First-principles data

amorphous InGaZnO4 (cooled at 270 K/ps), Zn atom (bonded to 4 O; 3.28 Å from the defect) at an O vacancy (charge +2; the missing O was bonded to 3 In and 1 Zn; nearest metals In at 1.8 Å, Zn at 2.2 Å, In at 2.4 Å, In at 2.6 Å and Zn at 3.3 Å); r2SCAN (remark: such values missed their lab check; a learned potential made the glass; includes a lasting rearrangement of the glass); ⁶⁷Zn C_Q: 16.2 MHz; ηQ: 0.30